Calculated properties

Task: estimate the r2SCAN result for an interstitial H atom (H_i) in Hf1 N4 Ti4 (I4/m).
Answer: E_b of one added H atom 0.31 eV, ΔV_rel(H_i) 0.0 Å³ and change in the cell's net magnetic moment due to a single hydrogen interstitial 0.00 Bohr magnetons

Q: What does r²SCAN+rVV10 give for interstitial H in CaBi2 (Cmcm)?
A: The E_b of one added H atom is -0.65 eV, the ΔV_rel(H_i) is 5.8 Å³ and the change in the cell's net magnetic moment due to a single hydrogen interstitial is 0.00 Bohr magnetons.

Task: estimate the r2SCAN result for interstitial H in K2SnBi (Pbcm).
Answer: E_b of one added H atom -0.20 eV, ΔV_rel(H_i) 11.2 Å³ and change in the cell's net magnetic moment due to a single hydrogen interstitial 0.00 Bohr magnetons

Task: estimate the revTPSS result for an interstitial H atom (H_i) in Al4 C4 Hf1 (P-3m1).
Answer: E_b of one added H atom -0.12 eV, ΔV_rel(H_i) 1.5 Å³ and change in the cell's net magnetic moment due to a single hydrogen interstitial 0.00 Bohr magnetons

Task: estimate the r2SCAN result for interstitial H in Hf3MoC4 (R-3m).
Answer: E_b of one added H atom -0.78 eV, ΔV_rel(H_i) 6.8 Å³ and change in the cell's net magnetic moment due to a single hydrogen interstitial 0.00 Bohr magnetons

Q: What does r2SCAN give for interstitial H in Ga2MoO6 (P42/mnm) (remark: may include the filling of a band)?
A: The E_b of one added H atom is 0.90 eV.

Q: What does r2SCAN give for an interstitial H atom (H_i) in Cr1 Ge1 V6 (Pm-3)?
A: The E_b of one added H atom is 0.19 eV, the ΔV_rel(H_i) is 2.4 Å³ and the change in the cell's net magnetic moment due to a single hydrogen interstitial is 0.46 Bohr magnetons.

Q: What does r2SCAN give for an interstitial H atom (H_i) in Ir1 La1 O3 (Pnma)?
A: The E_b of one added H atom is -1.59 eV, the ΔV_rel(H_i) is 7.0 Å³ and the change in the cell's net magnetic moment due to a single hydrogen interstitial is 1 Bohr magnetons.